Crystal & Symmetry & System & Method & Remark & Ionization potential [eV] \\
\hline
(10-10)-oriented GaAl2P3 surface & No. 157 & 11.6 Å thick layer & HSEsol & - & 6.2 \\
TeO3 & - & N dopant on an O site in a sheet, on 1 of 24 sublattice sites & HSEsol & - & 9.7 \\
(010)-oriented BaMnF4 surface & No. 36 & 22.6 Å thick layer & LDA+U & not the ground state & 5.0 \\
Sn2O3 & - & sheet & PBEsol & - & 5.4 \\
TaNO & C2/m & (001) surface, 6.4 Å film & PBE0@PBE & - & 7.2 \\
TiSn2S6 & No. 148 & free-standing 2D crystal, 1 ML & HSE06+D3 & - & 7.4 \\
(11-20)-oriented BaTiSe3 surface & No. 156 & 9.0 Å thick layer & MS2 & - & 4.0 \\
(010)-oriented KNaTl2O2 surface & No. 8 & 7.1 Å thick layer & r²SCAN+D3(BJ)-ATM & - & 3.9 \\
(010)-oriented Cs2BaCd2Te4 surface & No. 12 & 7.1 Å thick layer & PBEsol+D3(BJ) & - & 3.0 \\
(11-20)-oriented InAl3N4 surface & No. 160 & 6.4 Å thick layer & HSE06 & - & 6.0 \\
CdZnSSe & Pm & (010) surface, 18.1 Å film & MS-PBEl & - & 5.7 \\
(110)-oriented GeSi2 surface & No. 141 & 12.4 Å layer with hydrogen surface passivation & HSE06 & - & 5.2 \\
RhBr3 & C2/m & sheet, 3 layers & LDA & - & 6.0 \\
LiAlSe2 & Pna21 & (010) surface, 16.5 Å film & HSEsol & - & 6.9 \\
TlF & No. 57 & free-standing 2D crystal, 1 ML & rev-vdW-DF2 & - & 5.9 \\
Hg4ZnSe4Te & Imm2 & (010) surface, 8.7 Å film & PBEsol+D3(BJ) & - & 5.2 \\
(110)-oriented La2Si2O7 surface & No. 12 & 11.4 Å thick layer & HISS & - & 7.0 \\
(11-20)-oriented Li4ZnN2 surface & No. 166 & 9.0 Å thick layer & r²SCAN & - & 4.0 \\
(001)-oriented CoSeS surface & No. 198 & 5.6 Å thick layer & HSE06 & doubtful: this k-mesh is coarse for a metal & 5.7 \\
GeP & No. 166 & free-standing 2D crystal, 2 layers thick & LDA & - & 5.1 \\
La2PbI2 & No. 166 & free-standing 2D crystal, 2 layers thick & rVV10 & - & 4.4 \\
(010)-oriented SrAgBiSe3 surface & No. 11 & 10.4 Å thick layer & PBEsol & - & 5.4 \\
(11-20)-oriented KBiSSe surface & No. 160 & 8.3 Å thick layer & HSE06 & - & 4.8 \\
BaGaAlTe4 & - & film, in (100) orientation,, thickness ≈ 8 Å, indices referred to the ordered cell & TASK & - & 5.7 \\